Computed values

At the TPSS level, cubic HfVF6 (hafnium vanadium fluoride) (No. 225) shows a largest on-site spin moment of 2.639 μ_B.
At the DFT (r2SCAN) level, trirutile-type NiTa2O6 shows a lattice parameter a of 4.731 angstrom, a lattice parameter c of 9.102 angstrom, a calculated density of 8.421 g/cm3 and a nearest-neighbor distance averaged over all atoms of 1.990 angstrom. Experiment gives it a = 4.71, c = 9.12 Å (tetragonal, FeTa2O6 type).
According to r2SCAN+D3(BJ), monoclinic GaSeBr7 (No. 7) has a minimum distance from Br to its nearest neighbors of 2.328 angstrom and a d_max from Br to its first coordination shell of 2.353 angstrom.
According to DFT (PBEsol), Co3Ru2 (P4/mmm) has a formation energy per atom of 0.15 eV atom⁻¹.